We ran HSE06 on r²SCAN geometries on an O atom (bonded to 2 In, 1 Ga and 1 Zn; 3.20 Å from the defect) at an O vacancy (charge 0; the missing O was bonded to 1 In, 1 Ga and 2 Zn; nearest metals Ga at 1.8 Å, In at 2.3 Å, Zn at 2.5 Å, Zn at 2.5 Å and Zn at 3.2 Å) in InGaZnO4 in the amorphous state (remark: such values missed their lab check; a learned potential made the glass) and found that its nuclear quadrupole coupling constant C_Q of ¹⁷O is 3.56 MHz.